LiLu2RuO6 (space group P21/c)
functional: r2SCAN-L
max. atomic spin moment m_s: 1.960 Bohr magnetons

Mn2CuAs2O8 (space group P-1, triclinic), in the CuZn2As2O8 lattice
functional: rev-vdW-DF2+U
max. atomic spin moment m_s: 4.598 Bohr magnetons